Calculated properties

PET-OMAD-S (machine-learned potential) run on Zr2RhAu6 (C2/m), (010) surface, 7.7 Å film finished: E_surf = 1.69 J/m^2
DFT-PBEsol run on BaPt4Si4 (I4/m), (100) surface, 16.9 Å film finished: calculated band gap = 0.00 eV
DFT-PBEsol run on CrIn₂TeO₈ (Cmmm, No. 65), (010) facet, film thickness 6.9 Å finished: E_vac − E_F = 6.24 eV
rev-vdW-DF2 run on InAlB₂Sb₃As (Cm, No. 8) finished: mean atomic volume = 23.4 Å3/atom
DFT-PBEsol run on Hf3ZrFe4 (P4/mmm), (110) surface, 4.4 Å film finished: E_surf = 2.21 J/m^2
mBEEF run on CuAg₂Mg, (100)-oriented film, ~10 Å slab cut parallel to {110} of the tetragonal parent structure, with Au occupying the outermost Ag sites finished: DOS within ~0.2 eV of E_F = 0.329 states/eV per atom
vdW-DF2 run on TiCsO₆I (P312, No. 149), (112̄0) facet, film thickness 7.8 Å finished: E_vac − E_VBM = 7.78 eV
DFT-PBEsol run on Ta₃Zr₂C₅ (I4/mmm, No. 139) finished: mean atomic volume = 11.6 Å3/atom
r2SCAN+SOC run on Ca5Ga2Al (Fmmm), Zn substituting for Ga, 1 in 8 finished: DOS within ~0.4 eV of E_F = 0.755 states/eV per atom
DFT-PBEsol run on PdMg₂ (I4/mcm, No. 140) finished: bulk modulus K = 65 GPa
PET-OMat-S (machine-learned potential) run on Al₆Ga₂Sr (P4/mmm, No. 123), neutral Ga vacancy defect, 36-atom supercell, referenced to the pure elements finished: defect formation enthalpy ΔH_f = 0.82 eV
r2SCAN+D3(BJ) run on FeTa2S6 (Cm) (remark: doubtful) finished: m_e* = 1.00 m₀